When LaMg3(100)/SrHCl(001) is calculated with r2SCAN+rVV10 (remark: this method failed a lab check: work of separation), the work per unit area to separate the interface into two free surfaces is 0.358 J m-2.